Calculated properties

| Compound | Space group | System | experiment | Method | Remark | Result |
|---|---|---|---|---|---|---|
| reaction Ti(N(CH3)2)3Cp(g) + Si2Cl6(g) + 4 H2(g) → TiSi2(s) + 3 CH3NCH2(g) + 5/2 C2H4(g) + 6 HCl(g) | - | - | - | ωB97M-V with measured sublimation enthalpies and rev-vdW-DF2's formation energy of the solid | this method missed its lab check | 298 K reaction enthalpy 7.44 eV |
| Si2Cl6* on NiSi(010) (Ni/Si termination, cell with b < a < c) | - | - | - | optB88-vdW//rev-vdW-DF2 | the same calculation in rev-vdW-DF2 missed its lab check | adsorption energy (negative values indicate binding) -0.71 eV; formation energy referenced to gas-phase HCl, SiH4 and H2 -5.62 eV |
| amorphous Si3N4, surface groups: 4.3 NH2/nm² + 4.3 NH/nm² | - | reaction C11H19O2* + H* → Hthd at a full inhibitor layer of 2,2,6,6-tetramethyl-3,5-heptanedione (enol) (bound by Hthd + NH2* → C11H19O2* + NH3; 1.7 per nm²), A = 1.16 nm² per cell | - | r²SCAN+rVV10 | its edge-sharing tetrahedra may be unusually reactive; one patch of a glass that a learned potential made; the slab has a lower form | N–Si bond length of the newly formed bond in the product 1.81 angstrom |
| the reaction Ir(acac)(CO)* → Ir(CO)* + acac* on Ir(211) | - | acac: acetylacetonate | - | rev-vdW-DF2 | this method puts whole depositions too far uphill | reaction energy at infinite separation of the adsorbed species -0.47 eV |
| bare (0001) surface of α-Al2O3 | - | C atom (bonded to 3 F and C) of intact adsorbed CF3COOH, adsorbed at a surface density of 0.73 × 10¹⁴ per cm² | - | HSE06 ΔSCF on r²SCAN+rVV10 geometries | its lab check passed, but had no case like this; at best metastable, as a reacted form is lower; a bond of the surface opens; less sure, as electrons probably drifted into a level that the hole pulls down | C 1s binding energy (referenced to the vacuum level of the adsorbate-free surface, calibrated to one measured line) 297.91 eV |
| AlH2(acac)/Cu(111) adsorption system | - | acac: acetylacetonate | - | detailed balance with unit sticking on optB88-vdW//rev-vdW-DF2 | the same calculation in rev-vdW-DF2 missed its lab check on binding energies; some starts fell apart, so it may be short-lived | log10 of the desorption rate constant in s⁻¹ at 200 °C 3.5; log10 of the desorption rate constant in s⁻¹ at 300 °C 6.0; log10 of the desorption rate constant in s⁻¹ at 400 °C 7.7 |
| amorphous Ga-Zn mixed oxide with a molar Ga-to-Zn ratio of 2:1 | - | Ga atom (bonded to 4 O at 1.82 to 1.89 Å), quenched sample no. 2, free of defects | - | r2SCAN meta-GGA | such values missed their lab check; a learned potential made the glass | ⁷¹Ga QCC (C_Q) 19.0 MHz; quadrupolar asymmetry 0.38 |
| bare W(110) surface | - | reaction Mo(NtBu)2(NMe2)2 → Mo(NtBu)(NMe2)2* + NtBu* (Mo(NtBu)2(NMe2)2 = bis(tert-butylimido)bis(dimethylamido)molybdenum) at a full inhibitor layer of aniline (bound by aniline → C6H6N* + ½ H2; 2.0 per nm²), 1.48 nm² surface unit cell, gas-phase pressure of 10 Pa | - | transition-state theory on rev-vdW-DF2//r²SCAN+rVV10 | not checked against measurements; an unconfirmed saddle; with estimated vibrations | log10(k/s⁻¹) from the adsorbed state at 250 °C -14.7 |
| bare WC(0001), ending in W | - | HfCl4 adsorbed, A = 0.88 nm² per cell | - | r²SCAN+rVV10 | not checked against measurements; a lower, reacted state exists; the adsorbed molecule has a nearly broken bond | molecular E_ads, negative for exothermic adsorption -2.61 eV |
| gas-phase reaction NbCl3 → NbCl2 + Cl | - | - | - | a collision-limit estimate on PBE0-D3(BJ) with Lindemann falloff | not checked against measurements | decadic logarithm of the maximum rate coefficient in s⁻¹ at 300 °C in 100 Pa of N2 -24.1 |
| amorphous Ta2O5 film surface with an areal OH density of 4.7/nm² | - | reaction O-H* + Ru(chd)(CO)3 → O-Ru(CO)3(chd·H)* (Ru(chd)(CO)3 = tricarbonyl(1,3-cyclohexadiene)ruthenium), 1.27 nm² surface unit cell, gas-phase pressure of 10 Pa | - | transition-state theory on HSE06-D3(BJ)//r²SCAN+rVV10 | r2SCAN+rVV10 missed its lab check on sticking probabilities; one patch of a glass that a learned potential made; other bonds change too; the product can fall back, so it assumes a further step that takes 1 s; the slab has a lower form; with estimated vibrations | log₁₀ of the net reaction rate per surface site (s⁻¹) at 150 °C, side reactions ignored -8.0; log₁₀ of the net reaction rate per surface site (s⁻¹) at 250 °C, side reactions ignored -9.3; log₁₀ of the net reaction rate per surface site (s⁻¹) at 350 °C, side reactions ignored -10.3; log₁₀ of the net reaction rate per surface site (s⁻¹) at 450 °C, side reactions ignored -11.1 |
| wurtzite GaN with Mg on 12.5% of the cation sites and Ti on 12.5% of the cation sites | - | stress-free, one quasi-random Ga36Mg6Ti6N48 cell | - | GGA-PBEsol | not checked against measurements | a 3.223 angstrom; unit-cell edge c 5.179 angstrom |
| wurtzite GaN with Li on 12.5% of the cation sites and Ti on 25% of the cation sites | - | stress-free, one quasi-random Ga30Ti12Li6N48 cell, single domain | - | DFT-LDA | not checked against measurements | e31 -0.44 C/m2; e15 -0.17 C/m2; e31,f -1.17 C/m2 |
| Ti(0001) with adsorbed HF and no other surface species or termination layer | - | coverage 0.84 per nm², reacted: split into F (on Ti) and H (on Ti), 1 F-H bond opened | - | r²SCAN+rVV10 | this method missed its lab check; the slab's magnetism is unchecked; the slab's magnetism is probably much exaggerated | reactive adsorption energy relative to the gas-phase molecule (negative = exothermic) -4.11 eV |
| O interstitial in 3:1:1 (In:Ga:Zn) amorphous In-Ga-Zn oxide | - | peroxide site, distances for charge 0: r(In–O_a) = 2.11, 2.11 Å, r(Zn–O_b) = 2.06 Å, r(In–O_b) = 2.15 Å | - | DD-PBE0 | a learned potential made the glass; not checked against measurements, and a related check on crystals missed; a single hole may be bound too weakly; one site in one model; a lower form of another sort isn't counted | effective electron–electron correlation energy U -1.50 eV |
| HfO2 | P42/nmc | As_O defect | - | DD-RSH-CAM | - | d_NN(As–Hf) at q = -1 2.46 angstrom; As dopant offset from the lattice site at q = -1 0.44 angstrom |
| wurtzite-type AlN with lutetium substituted on 33.3% of the cation sites | - | zero stress, single Al32Lu16N48 SQS, homogeneous polarization switching via the nonpolar h-BN-like phase | - | GGA-PBEsol | not checked against measurements | ferroelectric switching barrier 130.6 meV per formula unit; ΔE(reversed − initial), same dopant site occupancy 1.8 meV per formula unit; P_sp (half the switching charge along c) 108.0 μC/cm² |
| a-InGaZnO4 (cooling rate 3 K/ps) | - | 24 In atoms, quenched sample no. 4, free of defects | - | r2SCAN meta-GGA | not checked against measurements; a learned potential made the glass | average initial-state In 1s binding energy shift of the 4 atoms coordinated by 5 O, relative to the average over all In atoms 0.18 eV; average initial-state In 1s binding energy shift of the 20 atoms coordinated by 6 O, relative to the average over all In atoms -0.04 eV |
| Rh(100) with one top-layer Rh atom replaced by W | - | - | - | RPBE on rescaled rev-vdW-DF2 geometries | the same calculation in rev-vdW-DF2 missed its lab check on pure metals | reaction energy ΔE for host + W(s) → W-substituted host + Rh(s) -0.03 eV; segregation energy ΔE_seg referenced to a like site 3.7 Å beneath the surface (negative values favour this site) 0.81 eV |
| orthorhombic antipolar Hf0.5Zr0.5O2 (space group No. 61, Pbca) containing cadmium on 9.38% of its cation sites and charge-balancing oxygen vacancies on 4.69% of its O sites | - | fully relaxed, single Zr15Hf14Cd3O61 SQS | - | GGA-PBEsol | not checked against measurements | shortest lattice parameter of the pseudocubic cell 5.038 angstrom; b_pc (a_pc ≤ b_pc ≤ c_pc) 5.108 angstrom; maximum pseudocubic lattice parameter 5.193 angstrom |
| wurtzite GaN | P63mc | Ca on Ga's site, in its lowest form at each charge | GaN (P63mc): defect level above the valence band = 169 meV (for Ca, acceptor activation energy) | HSE06 hybrid DFT | not checked against measurements | (0/−) defect level above the top of the valence band 0.51 eV; pressure derivative of the (0/-1) level position above the valence-band maximum -1 meV/GPa; pressure derivative of the (0/-1) level depth below the conduction-band minimum 39 meV/GPa |
| gaseous BOCl2 | - | name: dichlorooxoboron | - | ωB97X-D3(BJ) | - | stockholder (Hirshfeld) charge on B 0.20 e; stockholder (Hirshfeld) charge on O -0.12 e; partial charge per Cl atom (Hirshfeld) -0.04 e; net Hirshfeld spin population at the B site 0.02; net Hirshfeld spin population at the O site 0.85; spin population (Hirshfeld) of each chlorine atom 0.06 |
| single Co atom on free-standing monolayer 1H-WS2 with a single W vacancy | - | as adsorbed | - | r²SCAN+rVV10 | - | net atomic charge of Co from Bader analysis 0.84 e; Hirshfeld spin moment of Co 2.14 Bohr magnetons; total magnetic moment 3 Bohr magnetons; distance of closest approach between Co and S atoms 2.39 angstrom; distance of closest approach between Co and W atoms 3.10 angstrom |
| C on Si's site near the interface of nitrided SiO2 on 4H-SiC(11-20) | - | 2.3 Å into the 4H-SiC from interface 2, at a site bonded to 3 C + 1 N | - | r2SCAN meta-GGA | one site in one model; one charge is only metastable; the same calculation in HSE06 missed its lab check | ε(+1/0) − E_VBM, 4H-SiC -0.53 eV; ε(0/-1) − E_VBM, 4H-SiC 2.68 eV; ε(-1/-2) − E_VBM, 4H-SiC 2.98 eV |
| zincite (ZnO) | - | Pd_Zn defect, spin-polarized, total moment 3 μB at charge state +1 and 2 μB at charge state 0 | - | HSE06 + one-dimensional multiphonon theory | from an extrapolated curve; other routes probably dominate; such values missed their lab check badly, and real capture can be far faster | electron capture cross section by direct multiphonon emission at 300 K for the defect in charge state +1 7.7e-18 cm²; electron capture cross section by direct multiphonon emission at 150 K for the defect in charge state +1 5.8e-18 cm²; electron capture cross section by direct multiphonon emission at 450 K for the defect in charge state +1 1e-17 cm²; direct multiphonon electron capture coefficient at 300 K for the defect in charge state +1 1.8e-10 cm³/s; thermal activation energy of σ_n near 300 K, electron capture at q = +1 0.02 eV |
| H interstitial near where Al2O3 meets the (0001) face of Al0.25Ga0.75N | - | 3.8 Å inside the amorphous Al2O3 from interface 1, where it meets the Ga face (0001) of Al0.25Ga0.75N, charge +1 geometry bonded to 1 O, charge -1 geometry bonded to 2 Al | - | TASK | one site in one model; a metastable level in HSE06; the same calculation in HSE06 missed its lab check | ε(0/-1) − E_VBM, Al0.25Ga0.75N 0.70 eV |
| CoSi | P213 | freestanding 0.76-nm-thick (111)-oriented thin film, asymmetric slab of 12 atomic layers, Co-terminated top surface cut 0.71 Å above the next Si layer | - | r2SCAN meta-GGA | this method missed its lab check on elements' work functions; magnetic here, unlike the bulk, perhaps spuriously | mean work function φ (upper and lower surfaces) 4.87 eV |
| Mo(110)-(2×1) with 0.5 ML of O in threefold hollow sites | - | N atom (in H6NSi3; bonded to 3 Si) of reacted trisilylamine (split into H6NSi3 (on Mo and O) and 3 × H (on Mo)), adsorbed at a surface density of 0.89 × 10¹⁴ per cm² | - | r²SCAN ΔSCF on r²SCAN+rVV10 geometries | its lab check passed, but had no case like this; other products may be lower | N 1s core-level binding energy (CLBE, Fermi-level reference, aligned to one measured peak) 397.62 eV |
| the reaction 5 Al(C2H5)3(g) + TiI4(g) → TiAl(s) + 4 Al(C2H5)2I(g) + 7/2 C2H4(g) + 7/2 C2H6(g) | - | - | - | RPBE//rev-vdW-DF2 | this method missed its lab check, putting depositions too far uphill | reaction energy (electronic) -0.94 eV; ΔG at 200 °C with each gas at 1 bar -4.16 eV; ΔG at 300 °C with each gas at 1 bar -4.80 eV; ΔG at 400 °C with each gas at 1 bar -5.41 eV |
| Si | Fd-3m | relaxed [111] tensile loading at a fixed hydrostatic pressure of 4 GPa, with the pressurized crystal as the stress and strain reference | - | r2SCAN meta-GGA | - | true tensile stress at 1% strain 2.04 GPa; true tensile stress at 2.5% strain 5.03 GPa; true tensile stress at 5% strain 9.82 GPa; true tensile stress at 7.5% strain 14.2 GPa; true tensile stress at 10% strain 18.1 GPa; true tensile stress at 12.5% strain 21.4 GPa |
| rock salt AlN with Sc on 8.33% of the cation sites | - | stress-free, one quasi-random Al44Sc4N48 cell | - | DFT-LDA | - | a 4.055 angstrom |
| the gas-phase dissociation B(OEt)3⁺ → B(OEt)2 + OEt⁺ (rearranged) | - | - | - | ωB97M-V//ωB97X-D3(BJ) | not checked against measurements | reaction energy for dissociation at 0 K 2.44 eV |